DFT results

According to r2SCAN meta-GGA, a (001)-oriented slab of RuGaO₄ (thickness ≈ 8 Å, indexed as {101} in the underlying tetragonal cell, S substituted for the outermost O) has a DOS within ~0.2 eV of EF of 0.368 states/eV per atom.